DFT-r2SCAN run on cubic PdFe3N (No. 221) finished: highest magnetic moment on any atom = 2.70 μB, J_s = 1.80 T, magnitude of the spin polarisation P at the Fermi energy = 80 %, energy gain of the FM state over the most stable alternative spin configuration = 115 meV per magnetic atom
r2SCAN+D4 run on Bi2TeO6 (P21/c) finished: volume per atom = 13 Å3/atom
PBEsol with the coupling to phonons run on trigonal Ir3Mg2Ge (No. 164) finished: Sommerfeld coefficient = 3.16 mJ/(mol K²)
DFT-r2SCAN run on hexagonal K2Lu3O13P3 (No. 176) finished: computed bandgap = 5.6 eV
DFT-r2SCAN run on cubic Au2LuLi (No. 225) finished: E_form = -0.7 eV/atom
DFT-HSE06 run on MgGeSiO5 (C2/c) finished: E_form = -2.4 eV/atom
DFT-r2SCAN run on tetragonal YCa5Li15F28 (No. 99) finished: volume per atom = 10 Å3/atom
DFT-r2SCAN run on Ca2LaH2F5 (Imm2) finished: E_form = -3.3 eV/atom
DFT-r2SCAN run on La2RhSn4 (Amm2) finished: r2SCAN resistivity of a square wire of width 8 nm at 300 K = 72.9 μΩ-cm
DFT-r2SCAN run on tetragonal Ir2LaGe2 (No. 139) finished: density ρ = 11.86 g/cc, energy relative to the most stable decomposition products = 10 meV atom⁻¹, cohesive energy = 6.05 eV/atom, density of states at the Fermi level = 0.31 per eV per atom
DFT-r2SCAN run on MgSc2O4 (Pnma) finished: average effective mass of the heavier carrier = 2.34 m0, ⟨m*⟩(heavier carrier)/⟨m*⟩(lighter carrier) = 1.10
r2SCAN, static, by perturbation theory run on orthorhombic Be2BaSi2O7 (No. 31) finished: d_powder(ω = 0) = 0.48 pm/V, static SHG coefficient d for parallel polarizations in the optimal direction = 0.84 pm/V